First-principles data

α-cristobalite SiO₂(101) slab bearing 4.9 single silanols (≡Si-OH) per square nanometer of surface, band of the bend of CH bonded to two C and Ru (mixed with the C-C stretch of CH bonded to two C and Ru; the highest in wavenumber of 6 such; 2 modes per cell) at the reacting site after the step O-H* + RuCpEt(CO)2 → O-Ru(C5H5)(CO)2* + C2H6, 1.6 nm² cell by PBEsol (remark: such values missed their lab check in r2SCAN+rVV10; the product may have lower forms) → harmonic wavenumber (intensity-weighted mean) 1408 cm-1